Computed values

Q: What does PBEsol give for SrMgSe2 (R-3m)?
A: The elastic constant C13 is 35.46 GPa, the elastic constant C33 is 94.00 GPa, the elastic constant C44 is 34.94 GPa, the Poisson's ratio (Hill average) is 0.264, the longitudinal speed of sound in a polycrystal is 4.569 km/s and the transverse speed of sound in a polycrystal is 2.589 km/s.

Q: What does PBEsol give for Li4BaSe2I2 (P4/mmm)?
A: The elastic constant C13 is 13.18 GPa, the elastic constant C33 is 31.02 GPa, the elastic constant C44 is 4.81 GPa, the Poisson's ratio (Hill average) is 0.320, the longitudinal speed of sound in a polycrystal is 3.145 km/s and the transverse speed of sound in a polycrystal is 1.617 km/s.

Task: estimate the GFN1-xTB (tight binding) result for GeSi4C5 (R3m).
Answer: elastic constant C13 82.27 GPa, elastic constant C33 430.6 GPa, elastic constant C44 110.6 GPa, Poisson's ratio (Hill average) 0.229, Vickers hardness (empirical estimate) 19.61 GPa and longitudinal speed of sound in a polycrystal 10.21 km/s

Task: estimate the PBEsol result for epsilon-TiH2 (I4/mmm).
Answer: elastic constant C13 126.3 GPa, elastic constant C33 170.9 GPa, elastic constant C44 22.08 GPa, Poisson's ratio (Hill average) 0.416, longitudinal speed of sound in a polycrystal 6.853 km/s and transverse speed of sound in a polycrystal 2.596 km/s